First-principles data

## BaPbMnReO6 (space group Imm2), double counting: following, bands: r2scan, kelvin: 600
r²SCAN+DMFT at 600 K results
remark: with mostly assumed scattering
thermoelectric power factor S²σ of the paramagnetic phase at 600 K from DMFT: 0.6 μW/(cm K²)
paramagnetic DMFT electronic thermal conductivity at 600 K: 2.5 W m-1 K-1

## CoPt8 (space group I4/mmm), double counting: fixed, bands: r2scan, kelvin: 600
r²SCAN+DMFT at 600 K with a fixed double counting results
remark: with mostly assumed scattering
thermoelectric power factor S²σ of the paramagnetic phase at 600 K from DMFT: 0.0 μW/(cm K²)
paramagnetic DMFT electronic thermal conductivity at 600 K: 74.0 W m-1 K-1

## Na4Ca4Mn8Sn3Sb5 (space group P4mm), double counting: following, bands: r2scan, kelvin: 600
r²SCAN+DMFT at 600 K results
remark: with mostly assumed scattering
thermoelectric power factor S²σ of the paramagnetic phase at 600 K from DMFT: 2.4 μW/(cm K²)
paramagnetic DMFT electronic thermal conductivity at 600 K: 2.7 W m-1 K-1